DFT results

[DFT (PBEsol)] HfNbMn4 in P63mc, (10-10) surface: work function = 4.0 eV